First-principles data

- Zr$_2$V$_2$C$_3$ (space group C2/m), single chlorine impurity atom: DFT-r2SCAN heat of solution of Cl on C's site 0.24 eV, heat of solution of Cl on C's site at saturation 3.22 eV, change of volume by one atom of Cl on C's site 9.4 Å³
- Hf4AlC2 (space group Cmcm), dilute Cl solute: DFT-r2SCAN heat of solution of Cl on C's site -1.47 eV, heat of solution of Cl on C's site at saturation 1.49 eV, change of volume by one atom of Cl on C's site 8.6 Å³